Computed values

crystal, symmetry, theory, enthalpy of formation [eV per atom]
Ti5VGa6, Immm, PET-OMat-S (machine-learned potential), -0.4
BaCaSb, P4/nmm, r²SCAN, -1.0